r2SCAN run on Ga4P3As (P3m1), +1% biaxial strain in the (11-20) plane (remark: without LO-TO splitting) finished: ω_max(Γ) = 374 cm^-1
PBEsol run on Cs2ThBr5I (I4mm), +1.6% axial strain in the [100] direction (remark: without LO-TO splitting) finished: ω_max(Γ) = 189 cm^-1
r2SCAN run on PtCu3Ag2 (P-3m1), using the NiCu3Ag2 cell parameters (remark: without LO-TO splitting) finished: ω_max(Γ) = 254 cm^-1
PBEsol run on CaPbSO6 (P312) (remark: without LO-TO splitting) finished: ω_max(Γ) = 699 cm^-1
PBEsol run on Cs2MoF5 (P4/mmm) (remark: not the ground state; without LO-TO splitting) finished: ω_max(Γ) = 501 cm^-1
HSE06 run on CaIrRuSi2 (I-4m2) (remark: without LO-TO splitting) finished: ω_max(Γ) = 406 cm^-1
PBEsol run on BaAu2Ga2 (I4/mmm) (remark: without LO-TO splitting) finished: ω_max(Γ) = 166 cm^-1
r2SCAN run on Ta5V (Cmmm), under biaxial strain of +2.25% in the (010) plane, other dimensions fixed (remark: without LO-TO splitting) finished: ω_max(Γ) = 208 cm^-1
r2SCAN run on NaMg4SbBi2 (P4/mmm) (remark: without LO-TO splitting) finished: ω_max(Γ) = 269 cm^-1
r2SCAN+D3(BJ)-ATM run on BeO (P42/mnm) (remark: without LO-TO splitting) finished: ω_max(Γ) = 1001 cm^-1 [experimental value: BeO (bromellite, P63mc): highest zone-centre phonon = 1097 cm⁻¹ (Raman)]
PBEsol run on InCu (P63/mmc) (remark: without LO-TO splitting) finished: ω_max(Γ) = 252 cm^-1
MACE-MPA-0 (machine-learned potential) run on Sr2SnO3Se (Ama2) (remark: without LO-TO splitting) finished: ω_max(Γ) = 593 cm^-1
r2SCAN run on BaAu (P63/mmc) (remark: without LO-TO splitting) finished: ω_max(Γ) = 134 cm^-1
HSE06 run on Sr3Ga4 (Immm) (remark: without LO-TO splitting) finished: ω_max(Γ) = 201 cm^-1
HSE06 run on Zr3AgAl3Si2 (P-62m) (remark: without LO-TO splitting) finished: ω_max(Γ) = 357 cm^-1
r2SCAN run on Ga3PAsSb (Imm2) (remark: without LO-TO splitting) finished: ω_max(Γ) = 338 cm^-1